Computed values

We ran r²SCAN on Li6Bi2O7 (P2_1/c, monoclinic) and found that its calculated band gap is 0.00 eV.

We ran GGA-PBEsol on Gd6Zn23 (Fm-3m, cubic) and found that its mean surface energy of the equilibrium shape is 1.299 J/m², its flatness of the equilibrium shape is 1, its elongation of the equilibrium shape is 1, its sphericity of the equilibrium shape is 0.98 and its formation energy of a 5 nm particle is -0.151 eV per atom.

We ran r²SCAN on a (11-26) slab of Cd2Al2O5 (R3m, rhombohedral) and found that its surface energy is 0.55 J/m2.

When UMg2Rh5 (I4/mmm, tetragonal) (face: (0 0 1)) is calculated with r²SCAN, the share of the equilibrium shape on {001} is 8 %.

We ran r²SCAN on Y2MgIr2 (Immm) and found that its bulk modulus is 107 GPa.

We ran r2SCAN+rVV10 on a (01-12) slab of Na3Ag3W2O6F6 (R-3, rhombohedral) (remark: perhaps lowered by a distortion) and found that its surface energy is 0.62 J/m2.

We ran r²SCAN on a C interstitial in HfNb5C6 (C2/m, monoclinic) and found that its binding energy of one added C atom is -4.51 eV, its volume that one added C atom takes up is 8.2 Å³ and its change of the cell's net moment with one C atom added is 0.00 μB.

When MgRh6SiAs3 (P-6m2, hexagonal) is calculated with r²SCAN, the energy of formation is -0.68 eV/atom.